Calculated properties

r²SCAN+rVV10 predicts that a single S atom on free-standing monolayer hexagonal BN with a one-ring nanopore of six missing atoms, rimmed by 6 atoms each with one H (remark: r2SCAN+rVV10 missed the one such barrier measured; bonds of the sheet break open; the atom probably desorbs more easily than it passes) has a barrier to pass through the sheet from where it lands of 2.06 eV. HSE06+rVV10 on r²SCAN+rVV10 geometries gives one Cs atom on free-standing pristine monolayer 1T-PtS2 (remark: not checked against measurements) a barrier to pass through the sheet from where it lands of 8.42 eV. RPBE on r²SCAN+rVV10 geometries predicts that one Sn atom on free-standing monolayer 1H-MoSe2 with O in place of one Se of the upper face (remark: not checked against measurements; assumes that the spin changes freely) has a barrier to pass through the sheet from where it lands (from above) of 4.55 eV and a barrier to pass through the sheet from where it lands (from below) of 4.44 eV. rev-vdW-DF2 on r²SCAN+rVV10 geometries predicts that one Re atom on suspended single-layer 1H-WS2 with one O substituting for S on the upper side (remark: not checked against measurements; a trap on the path costs more to leave; from below, a trap on the path costs more to leave; assumes that the spin changes freely) has a barrier to pass through the sheet from where it lands (from above) of 2.29 eV and a barrier to pass through the sheet from where it lands (from below) of 2.23 eV. r²SCAN+rVV10 predicts that one B atom on free-standing monolayer H-phase WS2 with the closest cross-face pair of S vacancies (remark: r2SCAN+rVV10 missed the one such barrier measured; bonds of the sheet break open; only between two bound sites, not for getting free; leaving the opening costs more) has a barrier to pass through the sheet from where it lands of 0.74 eV. HSE06+rVV10 on r²SCAN+rVV10 geometries predicts that one Zr atom on free-standing monolayer 1H-MoSe2 with one Mo vacancy (remark: not checked against measurements; a trap on the path costs more to leave; leaving the opening costs more; this method shows no barrier at that structure) has a barrier to pass through the sheet from where it lands of -0.07 eV. r²SCAN+rVV10 gives one B atom on free-standing monolayer 1H-MoS2 with O in place of one S of the upper face (remark: r2SCAN+rVV10 missed the one such barrier measured; bonds of the sheet break open; a trap on the path costs more to leave; only between two bound sites, not for getting free) a barrier to pass through the sheet from where it lands (from above) of 1.37 eV and a barrier to pass through the sheet from where it lands (from below) of 1.49 eV. rev-vdW-DF2 on r²SCAN+rVV10 geometries gives one Si atom on an unsupported h-BN monolayer with a 21.8° misorientation tilt boundary of five- and seven-membered rings bearing B–B bonds (faces of the relaxed defect differ, and one is labelled the upper face) (remark: r2SCAN+rVV10 missed the one such barrier measured; bonds of the sheet break open; the atom probably desorbs more easily than it passes; partly strain, at r2SCAN+rVV10's lattice constant) a barrier to pass through the sheet from where it lands (from above) of 2.11 eV and a barrier to pass through the sheet from where it lands (from below) of 2.01 eV. rev-vdW-DF2 on r²SCAN+rVV10 geometries gives one In adatom on freestanding intact graphene with the in-plane lattice expanded by 6% biaxially (remark: not checked against measurements) a barrier to pass through the sheet from where it lands of 9.19 eV. rev-vdW-DF2 on r²SCAN+rVV10 geometries gives one Mn atom on free-standing pristine monolayer 1H-WSe2, at 2% biaxial tension (remark: not checked against measurements; assumes that the spin changes freely) a barrier to pass through the sheet from where it lands of 0.64 eV and a barrier to pass through the sheet from its deepest site of 1.45 eV. HSE06+rVV10 on r²SCAN+rVV10 geometries gives one Y atom on suspended single-layer 1T-HfSe2 with a closest-spaced pair of V_Se, one per face (remark: not checked against measurements; may not be converged; the empty opening is metastable) a barrier to pass through the sheet from where it lands of 1.31 eV and a barrier to pass through the sheet from its deepest site of 1.30 eV.